When an O atom (bonded to 2 In, 1 Ga and 1 Zn; 3.20 Å from the defect) at an O vacancy (charge 0; the missing O was bonded to 1 In, 1 Ga and 2 Zn; nearest metals Ga at 1.5 Å, Zn at 1.7 Å, In at 2.3 Å, Zn at 2.6 Å and Zn at 3.3 Å) in glassy InGaZnO<sub>4</sub> is calculated with DFT-r2SCAN (remark: such values missed their lab check; a learned potential made the glass; the sign means little, as η is near 1), the ¹⁷O C_Q is 1.31 MHz and the EFG asymmetry parameter η is 0.97.